Computed values

According to r²SCAN, the point defect Vac_Ru[0] in tetragonal Hf2RuGe2 (space group P4/mbm, no. 127) (periodic cell with 30 atoms) has an electronic density of states near the Fermi level (within about 0.4 eV) of 0.332 states/eV per atom.
At the BLYP level, the point defect Vac_Ir[0] (8-fold site) in tetragonal Ir2Ni3Cu3Al8 (space group P4mm, no. 99) (32-atom simulation cell, with respect to the elemental phases) (remark: doubtful: it includes the strain energy of another functional's geometry) shows a ΔE_f of 1.3 eV.